First-principles data

Formula & Space group & System & Theory & Remark & Result \\
\hline
H in an interstitial site at the Al₃Sc(111)–Ru(0001) coincidence boundary & - & areal solute density 1/0.87 nm⁻², commensurate 3:13 surface cells, θ = 16.1°, ε(Ru) = 2.7%, 2.7% & r²SCAN & not checked against measurements; an idealized interface, with no sites tried inside the Ru & segregation energy from an interstitial site in bulk Al3Sc (negative if bound) (most stable site) -0.64 eV \\
CoSi (cobalt monosilicide) & P2₁3 & freestanding 0.43-nm-diameter nanowire oriented along the [100] direction, 6 atoms/cell, cell formula Co₃Si₃, 300 K, I ∥ wire axis & PBEsol on rescaled r2SCAN geometries & not checked against measurements; partly reconstructed from the ideal cut; functionals differ widely on its moments & ballistic conductance 1.78 G₀; ballistic conductance per cross-sectional area 0.956 ×10¹⁵ S/m²; ratio to the bulk's ballistic conductance per area 12.6; ratio to the bulk's conductivity (at the same constant relaxation time) 25.0; share of the ballistic conductance in the majority spin channel 57 % \\